Calculated properties

According to r²SCAN+rVV10, the reaction Ir(MeCp)(chd) → C12H14Ir* + H* (by C-H scission; Ir(MeCp)(chd) = (1,3-cyclohexadiene)(methylcyclopentadienyl)iridium) on bare Cu(111) surface (0.88 nm² periodic slab model) has a C–H separation at the saddle point for the bond that breaks of 1.73 angstrom and a lower bound for the imaginary normal-mode frequency of the first-order saddle point of 927 cm⁻¹.

At the r²SCAN+rVV10 level, the reaction HfCp(NMe2)3 → C11H22HfN3* + H* (by C-H scission; HfCp(NMe2)3 = (cyclopentadienyl)tris(dimethylamido)hafnium) on clean NiSi(010) facet (space group No. 62 in the Pnma setting, shortest lattice vector b) (1.13 nm² periodic slab model) (remark: crowded by its periodic images; the slab has a lower form) shows a C–H separation at the saddle point for the bond that breaks of 1.68 angstrom, a lower bound for the imaginary normal-mode frequency of the first-order saddle point of 826 cm⁻¹ and a zero-point correction to the TS energy referenced to the separated reactants of 0.03 eV.

According to r²SCAN+rVV10, the reaction C2H5O* → C2H4O + H* at a full inhibitor layer of ethanol (bound by EtOH + OH* → C2H5O* + H2O; 5.7 per nm²) on wurtzite CoO(0001) with 5.7 bridging OH per nm² (a model of cobalt's native oxide) (1.40 nm² cell) (remark: an unconfirmed saddle; the saddle may be that of another motion) has a C–H separation at the saddle point for the bond that breaks of 2.41 angstrom, an O-Co interatomic distance at the TS geometry (min. of 3 bonds broken in the reaction) of 2.03 angstrom, a longest oxygen–cobalt distance in the transition state among the 3 such bonds broken in the reaction of 3.46 angstrom and a lower bound for the imaginary normal-mode frequency of the first-order saddle point of 107 cm⁻¹.

At the r²SCAN+rVV10 level, the reaction C2H5* → C2H4 + H* at a full inhibitor layer of iodoethane (bound by EtI → C2H5* + I*; 1.7 per nm²) on bare TiN(100) surface (1.78 nm² periodic slab model) shows a C–H separation at the saddle point for the bond that breaks of 1.87 angstrom, a C–Ti separation at the saddle point for the bond that breaks of 2.47 angstrom, a lower bound for the imaginary normal-mode frequency of the first-order saddle point of 485 cm⁻¹ and a ΔE_ZPE‡ of -0.14 eV.

According to r²SCAN+rVV10, the reaction Ru(EtCp)2 → C14H17Ru* + H* (by C-H scission, on the surface's metal atoms; Ru(EtCp)2 = bis(ethylcyclopentadienyl)ruthenium) on (110)-oriented Mo with a (2×1) superstructure of O in threefold hollows (one O per two surface Mo atoms) (1.12 nm² periodic slab model) has a C–H separation at the saddle point for the bond that breaks of 1.51 angstrom, a lower bound for the imaginary normal-mode frequency of the first-order saddle point of 1098 cm⁻¹ and a zero-point correction to the TS energy referenced to the separated reactants of -0.17 eV.

According to r²SCAN+rVV10, the reaction Hf(NEtMe)4 → C12H31HfN4* + H* (by C-H scission, on the surface's metal atoms; Hf(NEtMe)4 = tetrakis(ethylmethylamido)hafnium) on bare cubic TaN(100), distorted (1.54 nm² periodic slab model) (remark: a structure isn't fully relaxed; the ideal slab's distortion is peculiar to this cell) has a C–H separation at the saddle point for the bond that breaks of 1.57 angstrom and a lower bound for the imaginary normal-mode frequency of the first-order saddle point of 1096 cm⁻¹.

According to r²SCAN+rVV10, the reaction MoO2(acac)2 → C10H13MoO6* + H* (by C-H scission; MoO2(acac)2 = bis(acetylacetonato)dioxomolybdenum) on bare Pt(111) surface (1.67 nm² periodic slab model) (remark: its electronic state is in doubt) has a C–H separation at the saddle point for the bond that breaks of 1.35 angstrom, a lower bound for the imaginary normal-mode frequency of the first-order saddle point of 741 cm⁻¹ and a zero-point correction to the TS energy referenced to the separated reactants of -0.18 eV.

According to r²SCAN+rVV10, the reaction Hf(MeCp)2Me2 → C14H19Hf* + H* (by C-H scission; Hf(MeCp)2Me2 = dimethylbis(methylcyclopentadienyl)hafnium) on bare Ru(0001) surface (1.57 nm² periodic slab model) has a C–H separation at the saddle point for the bond that breaks of 1.52 angstrom and a lower bound for the imaginary normal-mode frequency of the first-order saddle point of 946 cm⁻¹.